At the rev-vdW-DF2 level, the transition state for diffusion of B into the Si-terminated C49-TiSi2(021) surface (axes a < c < b, 1.2 B atoms/nm², between its most stable site on the surface and that up to 2.37 Å deep) (remark: the real surface would probably be partly covered by its own adatoms; the saddle leads to a state with a displaced host atom) shows a lower of the two B vibrational frequencies perpendicular to the path (host atoms fixed) of 425 cm⁻¹ and a B vibrational frequency (higher of two transverse modes, frozen lattice) of 475 cm⁻¹.
According to DFT (r2SCAN), one additional B atom incorporated in an amorphous TiN matrix (in one cell, at the most stable site, with nearby atoms N 1.48, Ti 2.23, Ti 2.43, Ti 2.44, Ti 2.48, Ti 2.58, Ti 2.63, Ti 2.67, Ti 2.83 Å away) (remark: a learned potential made the glass) has a lowest of the three normal-mode frequencies of boron in a rigid host of 364 cm⁻¹, a B vibrational frequency (host atoms fixed, middle of three modes) of 469 cm⁻¹ and a vibrational frequency ν_max of B (highest of 3 modes, fixed host) of 818 cm⁻¹.